[PET-OMat-S (machine-learned potential)] In2B2N2SbAs in R3m, rhombohedral, (1,1) superlattice: bulk modulus B = 95 GPa
[SevenNet-l3i5 (machine-learned potential)] Co2PtCu in P2/m: bulk modulus B = 216 GPa
[MACE-MPA-0 (machine-learned potential)] GaSbAl2N2As2 in P3m1, trigonal, (1,1) superlattice: bulk modulus B = 80 GPa
[DFT (PBE)] PbSnSSe in Pmm2, orthorhombic: bulk modulus B = 40 GPa